Simulation summary

optB88-vdW//rev-vdW-DF2 gives the MoO2Br2 adsorbate on the mixed molybdenum/nitrogen termination of beta-Mo2N(001) (remark: the same calculation in rev-vdW-DF2 missed its lab check) an E_ads (negative if bound) of -5.53 eV and a ΔE_form (ref. Mo(s), HBr(g), H2O(g), H2(g)) of -6.50 eV.
rev-vdW-DF2//r²SCAN+rVV10 predicts that SiMe3(OH) adsorbed on hydroxylated anatase TiO2(001), with 4.7 terminal OH per nm² (associative (non-dissociative) adsorption at 0.78 nm⁻²) (remark: not checked against measurements; the real surface's reconstruction is left out) has an adsorption energy E_ads (negative = exothermic) of -0.90 eV.
r²SCAN+rVV10 predicts that MeSH adsorbed on α-cristobalite SiO2(101) with 4.9 single silanols per nm² (associative (non-dissociative) adsorption at 0.61 nm⁻²) (remark: this method missed its lab check) has an adsorption energy E_ads (negative = exothermic) of -0.54 eV.
optB88-vdW//rev-vdW-DF2 gives CH3CH2CH2CH3_ads on platinum (111) (remark: the same calculation in rev-vdW-DF2 missed its lab check) an E_ads (negative if bound) of -0.66 eV and a formation energy referenced to gas-phase CH4 and H2 of 1.30 eV.
HSE06-D3//r²SCAN+rVV10 gives SiH2(NMe2)2 adsorbed on bare Si(100), with buckled dimers (p(2×2)) (coverage 0.85 per nm², intact) (remark: the same calculation in r2SCAN+rVV10 missed its lab check; partly dissociated, with a bond stretched by over 18%) an adsorption energy E_ads (negative = exothermic) of -2.82 eV.
HSE06-D3//r²SCAN+rVV10 gives BMe3 adsorbed on hydroxylated monoclinic HfO2(-111), with 2.3 terminal OH and 2.3 bridging OH per nm² (associative (non-dissociative) adsorption at 0.76 nm⁻²) (remark: not checked against measurements) an adsorption energy E_ads (negative = exothermic) of -1.04 eV.
r²SCAN+rVV10 predicts that SiH2(NHtBu)2 adsorbed on bare Ir(111) (coverage 0.63 per nm², intact) (remark: this method missed its lab check; at best metastable, as a reacted form is lower in r2SCAN+rVV10) has an adsorption energy E_ads (negative = exothermic) of -0.94 eV.
r²SCAN+rVV10 gives SiH2(NEt2)2 adsorbed on bare TiN(100) (associative (non-dissociative) adsorption at 0.56 nm⁻²) (remark: this method missed its lab check) an adsorption energy E_ads (negative = exothermic) of -2.63 eV.